DFT results

ZrMo4N4 in I4/m, #87 by PBEsol+DMFT -> largest screened d-shell local moment in the paramagnetic phase 0.115 μB, max. d-shell μ_inst 1.693 μB, QP mass enhancement 1.151
Ga2Ni3Ba in P6/mmm, #191 by PBEsol+DMFT -> largest screened d-shell local moment in the paramagnetic phase 0.050 μB, max. d-shell μ_inst 0.950 μB, QP mass enhancement 1.223
InTi4C2S in P-6m2, #187 by PBEsol+DMFT -> largest screened d-shell local moment in the paramagnetic phase 0.054 μB, max. d-shell μ_inst 1.559 μB, QP mass enhancement 1.151
PtCoF6 in R-3, #148 by PBEsol+DMFT -> largest screened d-shell local moment in the paramagnetic phase 2.909 μB, max. d-shell μ_inst 2.927 μB
Mo2HgMgN4 in P-3m1, #164 by PBEsol+DMFT -> largest screened d-shell local moment in the paramagnetic phase 0.084 μB, max. d-shell μ_inst 1.671 μB, QP mass enhancement 1.056
InMo in P2_1/m, #11 by PBEsol+DMFT -> largest screened d-shell local moment in the paramagnetic phase 0.126 μB, max. d-shell μ_inst 1.784 μB, QP mass enhancement 1.128
LiLu2RuO6 in P21/c by PBEsol+DMFT -> largest screened d-shell local moment in the paramagnetic phase 2.317 μB, max. d-shell μ_inst 2.638 μB
dimanganese arsenide in P4/nmm, #129, +3% uniaxial strain along [100], other dimensions held by PBEsol+DMFT -> largest screened d-shell local moment in the paramagnetic phase 3.731 μB, max. d-shell μ_inst 3.845 μB